Calculated properties

According to r²SCAN, Co2Ge (dicobalt germanide) (space group Pnma) (remark: the magnetic order is undecided) has a net magnetization of 0.57 Bohr magnetons per atom.